DFT results

* gas-phase dissociation GaCpCl2⁺ (rearranged) → GaCl2⁺ + Cp: ωB97M-V//ωB97X-D3(BJ) (remark: not checked against measurements) dissociation energy at 0 K 2.22 eV
* gas-phase dissociation TaF5(NMe3)⁺ (in loosely held pieces) → TaF4(NMe3) + F⁺: ωB97M-V//ωB97X-D3(BJ) (remark: not checked against measurements) dissociation energy at 0 K 14.75 eV